r²SCAN gives an In atom (neighbours O at 2.09, 2.15, 2.15, 2.19, 2.20 and 2.22 Å; nearest metal In at 3.07 Å; 2.77 Å from the defect) at interstitial H (charge +1; as a hydroxyl; nearest metals In at 2.6 Å, In at 2.6 Å, In at 2.6 Å, In at 2.8 Å and Zn at 2.8 Å) in a-InZnO (In:Zn = 5:1) (remark: such values missed their lab check, which had only other elements; a learned potential made the glass; includes a lasting rearrangement of the glass) a ¹¹⁵In quadrupolar coupling constant C_Q of -126 MHz and a η_Q of 0.62. r²SCAN gives an In atom (neighbours O at 2.10, 2.20, 2.25, 2.27 and 2.42 Å; H at 1.80 Å; nearest metal In at 3.02 Å; 1.8 Å from the defect) at interstitial H (charge -1; as H on metal; nearest metals In at 1.8 Å, In at 1.9 Å, Zn at 2.9 Å, In at 3.0 Å and In at 3.2 Å) in a-InZnO (In:Zn = 2:1) (remark: such values missed their lab check, which had only other elements; a learned potential made the glass; usually not the lowest form at this charge) a ¹¹⁵In quadrupolar coupling constant C_Q of -291 MHz and a η_Q of 0.28. r²SCAN with semicore states predicts that an In atom (bonded to 5 O at 2.01 to 2.31 Å) in amorphous mixed oxide of indium, gallium and zinc in the atomic proportions 10:1:1 (non-defective cell, melt-quench realization 5) (remark: such values missed their lab check, which had only other elements; a learned potential made the glass) has a ¹¹⁵In quadrupolar coupling constant C_Q of -342 MHz. r²SCAN gives an In atom (bonded to 6 O; 3.24 Å from the defect) at interstitial H (charge -1; as H on metal; nearest metals In at 1.9 Å, In at 2.0 Å, Ga at 2.7 Å, In at 3.2 Å and In at 3.2 Å) in a-InGaO (In:Ga = 3:1) (remark: such values missed their lab check, which had only other elements; a learned potential made the glass; usually not the lowest form at this charge; includes a lasting rearrangement of the glass) a ¹¹⁵In quadrupolar coupling constant C_Q of -93 MHz and a η_Q of 0.85. HSE06 on r²SCAN geometries gives an In atom (bonded to 7 O; to 6 O without the defect; 3.93 Å from the defect) at an O vacancy (charge +2; the missing O was bonded to 3 In; nearest metals In at 2.3 Å, In at 2.3 Å, In at 2.6 Å, In at 3.0 Å and In at 3.5 Å) in am-In2O3 (remark: such values missed their lab check, which had only other elements; a learned potential made the glass; includes a lasting rearrangement of the glass) a ¹¹⁵In quadrupolar coupling constant C_Q of 169 MHz. HSE06 on r²SCAN geometries predicts that an In atom (with a share of the trapped electrons; neighbours O at 2.08, 2.13, 2.16 and 2.19 Å; nearest metal In at 2.90 Å; 4.51 Å from the defect) at interstitial H (charge -1; as a hydroxyl; nearest metals Ga at 2.4 Å, In at 2.5 Å, In at 2.8 Å, In at 3.0 Å and In at 3.6 Å) in amorphous mixed oxide of indium, gallium and zinc in the atomic proportions 3:2:1 (remark: such values missed their lab check, which had only other elements; a learned potential made the glass; it may ionize in a larger cell; metals trap two of the electrons, and in HSE06 such forms are almost never as stable as charge +1) has a ¹¹⁵In quadrupolar coupling constant C_Q of 122 MHz and a η_Q of 0.47. LAK on r²SCAN geometries gives an In atom (bonded to 5 O; 3.49 Å from the defect) at an O vacancy holding one H (charge -1; as H on metal; the missing O was bonded to 2 In and 1 Ga; nearest metals Ga at 1.6 Å, In at 1.9 Å, In at 2.4 Å, In at 3.1 Å and Ga at 3.1 Å) in amorphous In-Ga oxide (In:Ga = 2:1) (remark: such values missed their lab check, which had only other elements; a learned potential made the glass; metals trap two of the electrons, and in HSE06 such forms are almost never as stable as charge +1) a ¹¹⁵In quadrupolar coupling constant C_Q of 218 MHz. LAK on r²SCAN geometries gives an In atom (bonded to 6 O; 3.62 Å from the defect) at an O vacancy (charge +2; the missing O was bonded to 3 In; nearest metals In at 2.3 Å, In at 2.4 Å, In at 2.8 Å, In at 3.6 Å and In at 3.6 Å) in amorphous mixed oxide of indium, gallium and zinc in the atomic proportions 4:1:1 (remark: such values missed their lab check, which had only other elements; a learned potential made the glass; includes a lasting rearrangement of the glass) a ¹¹⁵In quadrupolar coupling constant C_Q of 265 MHz. r²SCAN with semicore states gives an In atom (bonded to 5 O at 2.06 to 2.17 Å) in a-InZnO (In:Zn = 1:1) (non-defective cell, melt-quench realization 7) (remark: such values missed their lab check, which had only other elements; a learned potential made the glass) a ¹¹⁵In quadrupolar coupling constant C_Q of -243 MHz. r²SCAN with semicore states gives an In atom (bonded to 6 O at 2.15 to 2.26 Å) in amorphous In-Ga-Zn oxide (In:Ga:Zn = 5:1:3) (defect-free, quenched sample 6) (remark: such values missed their lab check, which had only other elements; a learned potential made the glass; the sign means little, as η is near 1) a ¹¹⁵In quadrupolar coupling constant C_Q of -123 MHz. r²SCAN predicts that an In atom (bonded to 4 O; 3.06 Å from the defect) at interstitial H (charge -1; as H on metal; nearest metals Zn at 1.6 Å, In at 1.9 Å, In at 3.1 Å, In at 3.3 Å and Zn at 3.5 Å) in amorphous In-Ga-Zn oxide (In:Ga:Zn = 2:1:3) (remark: such values missed their lab check, which had only other elements; a learned potential made the glass; usually not the lowest form at this charge) has a ¹¹⁵In quadrupolar coupling constant C_Q of -129 MHz and a η_Q of 0.88. r²SCAN gives an In atom (bonded to 5 O and 1 H; to 5 O without the defect; 2.44 Å from the defect) at an O vacancy with one H 2.7 Å away (charge -1; as H on metal; the missing O was bonded to 4 In; the metals nearest to the vacant site are In at 1.9 Å, In at 2.3 Å, In at 2.6 Å, In at 2.7 Å and In at 2.8 Å) in amorphous In-Ga-Zn oxide (In:Ga:Zn = 3:1:1) (remark: such values missed their lab check, which had only other elements; a learned potential made the glass; it may ionize in a larger cell; metals trap two of the electrons, and in HSE06 such forms are almost never as stable as charge +1) a ¹¹⁵In quadrupolar coupling constant C_Q of -181 MHz and a η_Q of 0.63. LAK on r²SCAN geometries predicts that an In atom (bonded to 6 O at 2.16 to 2.24 Å) in a-InGaO (In:Ga = 1:1) (non-defective cell, melt-quench realization 6) (remark: such values missed their lab check, which had only other elements; a learned potential made the glass; the sign means little, as η is near 1) has a ¹¹⁵In quadrupolar coupling constant C_Q of -82 MHz.